Au2Bi3 (P63/mmc), neutral H interstitial, 30-atom cell by r2SCAN+SOC → density of states N(E) averaged over approximately E_F ± 0.4 eV 0.400 states/eV per atom
cubic PdSe2, Sc at the Pd position, 1/8 substitution by HSEsol → density of states N(E) averaged over approximately E_F ± 0.4 eV 0.435 states/eV per atom
Ga3BN2As2 (Cm), neutral Ga vacancy defect (site 3 of 3), supercell of 32 atoms by DFT-PBEsol → density of states N(E) averaged over approximately E_F ± 0.4 eV 0.120 states/eV per atom
Mo2CrRuN4 (P-3m1), C at the N position (next to 3 Mo and 3 Ru), 1/16 substitution by HISS → density of states N(E) averaged over approximately E_F ± 0.4 eV 0.162 states/eV per atom, spin polarization near the Fermi level 9.26 %, cell spin magnetic moment 16.55 μ_B, maximum spin magnetic moment on a single atom 3.125 μ_B
Co3Pt2Cu3 (Pmmm), neutral Co antisite on the Cu site (next to 4 Co, 4 Cu and 4 Pt), supercell of 32 atoms by GAM → density of states N(E) averaged over approximately E_F ± 0.4 eV 1.120 states/eV per atom, spin polarization near the Fermi level -78.94 %, cell spin magnetic moment 27.62 μ_B, maximum spin magnetic moment on a single atom 1.988 μ_B
HfZr3Sb2P2 (P3m1), neutral Hf vacancy defect, supercell of 32 atoms by r2SCAN+SOC → density of states N(E) averaged over approximately E_F ± 0.4 eV 0.429 states/eV per atom
Pt (P63/mmc), (10-11) slab, 8.6-Å-thick slab by DFT-HSE06 → density of states N(E) averaged over approximately E_F ± 0.4 eV 0.919 states/eV per atom
Ti3Sn (Pm-3m), Na at the Sn position, 1/8 substitution by DFT-r2SCAN → density of states N(E) averaged over approximately E_F ± 0.4 eV 1.274 states/eV per atom